We ran rev-vdW-DF2 on near-surface N migration away from the bulk at stepped Ru(10-15) (the most weakly bound atom of an adsorbed layer of 9.9 N atoms/nm² (10 per cell), with the others left on the surface, from its most stable site up to 2.15 Å deep to that on the surface) (remark: not checked against measurements; rough, as the saddle is mainly a motion of other atoms; the saddle leads to a state with another adatom moved) and found that its ZPE-corrected barrier minus uncorrected barrier is -0.04 eV and its frequency factor at 300 °C is 9.8e+12 s⁻¹.